Computed values

1. chalcopyrite Ga₀.₅Al₀.₅As (I4̄2d, no. 122): r2SCAN formation energy -0.5 eV/atom
2. rhombohedral Ag₂YLu₄Na₃O₁₀ (R3̄m, no. 166): r2SCAN formation energy -2.8 eV/atom
3. monoclinic Cu₇YCa₇TlF₃₂ (P2, no. 3): r2SCAN+U formation energy -3.1 eV/atom
4. cubic ordered Mg₀.₁₂₅Cd₀.₈₇₅Te (F4̄3m, no. 216): r2SCAN+rVV10 formation energy -0.6 eV/atom
5. cubic Ga₄Co₃Fe (Im3̄m, no. 229): r2SCAN formation energy -0.1 eV/atom
6. orthorhombic HfK₂O₃ (Cmcm, no. 63): r2SCAN formation energy -2.7 eV/atom
7. MgSc2O4 (Fd-3m): HSE06 formation energy -3.4 eV/atom
8. GdHS (P-6m2): r2SCAN formation energy -1.7 eV/atom
9. tetragonal W₂Sb (I4/mmm, no. 139): r2SCAN formation energy 0.2 eV/atom
10. hexagonal GaPtBa (P6̄m2, no. 187): r2SCAN formation energy -0.8 eV/atom
11. orthorhombic Pt₂Ti₅B₈ (Pmmm, no. 47): r2SCAN formation energy -1.1 eV/atom
12. tetragonal ordered Mn₂Sn₀.₅Ge₀.₅ (P4/nmm, no. 129): r2SCAN formation energy 0.0 eV/atom
13. triclinic W₈AlY₇O₃₂ (P1, no. 1): r2SCAN+U formation energy -2.9 eV/atom
14. rhombohedral Hf₃CuN₃Se₂ (R3̄m, no. 166): r2SCAN formation energy -1.6 eV/atom
15. orthorhombic Au₃CuHf₄ (Pmm2, no. 25): PBEsol formation energy -0.4 eV/atom
16. orthorhombic Mo₃NbB₅ (Cmcm, no. 63): revTPSS formation energy -0.7 eV/atom
17. monoclinic V₁₂AuTm₅K₁₂Rb₆O₄₈ (C2/m, no. 12): r2SCAN formation energy -2.7 eV/atom
18. cubic Ti₂AcCsO₆ (Pm3̄m, no. 221): r2SCAN+rVV10 formation energy -3.3 eV/atom
19. alpha-PbO2-type germanium(IV) oxide (Pbcn, no. 60): SCAN formation energy -1.8 eV/atom; vs measured: GeO2 (phase not stated): formation enthalpy = -580 kJ/mol (298 K)
20. cubic ordered YSb₀.₂₅As₀.₇₅ (Pm3̄m, no. 221): r2SCAN+rVV10 formation energy -1.7 eV/atom
21. tetragonal TlNb₂Ta₉ (P4/nmm, no. 129), no spin: r2SCAN formation energy 0.1 eV/atom
22. rhombohedral BiSiTe₃ (R3̄, no. 148): r2SCAN+rVV10 formation energy -0.2 eV/atom
23. triclinic ordered Sn₁.₅Si₀.₅O₆P (P1, no. 1): r2SCAN formation energy -2.2 eV/atom
24. Ta20C16N4H (P1), no spin: r2SCAN formation energy -0.7 eV/atom
25. orthorhombic BiAgW₂Nb₄ (Cmcm, no. 63): r2SCAN formation energy 0.1 eV/atom
26. triclinic Mn₁₇Mg₁₃O₄₈ (P1̄, no. 2): r2SCAN+U formation energy -2.2 eV/atom
27. cubic spinel zinc gallium oxide: r2SCAN formation energy -2.0 eV/atom
28. orthorhombic magnesium aluminium oxide (Imma, no. 74): r2SCAN+U formation energy -3.3 eV/atom; vs measured: MgAl2O4 (Fd-3m): formation enthalpy = -2306.2 kJ/mol (298 K)
29. KMo3Se3 (P63/m): r2SCAN+rVV10 formation energy -0.8 eV/atom
30. orthorhombic Ga₂Zn₇Pt₇Ni₂ (Cmmm, no. 65): r2SCAN formation energy -0.6 eV/atom
31. rhombohedral AuMo₂N (R3̄m, no. 166): r2SCAN formation energy -0.2 eV/atom
32. tetragonal Pb₂Rh₃Sc₂ (I4/mmm, no. 139): r2SCAN formation energy -0.6 eV/atom